Computed values

formula, system, functional, remark, result
S-on-O substitution near the interface between an amorphous SiO2 overlayer and a MoS2 monolayer, "at a depth of 7.0 Å in amorphous SiO2 from interface 2, 2-fold coordinated by Si", HSE06+D3(BJ), one site in one model; shallow levels aren't counted, energetically favoured defect charge q throughout the energy gap of single-layer MoS2 0.00 e
V_O near the a-La2O3/a-HfO2 interface, "distance to interface 2 = 0.4 Å, in a-HfO2, nearest neighbors 3 × Hf, 1 × La", r²SCAN, one site in one model; a metastable level in HSE06; the glass itself may hold the carrier; not converged with the cell's size; a lower structure may be missing; the same calculation in HSE06 missed its lab check, "trap energy ET − EV for the +2/+1 transition, with respect to the a-La2O3 valence band 3.09 eV"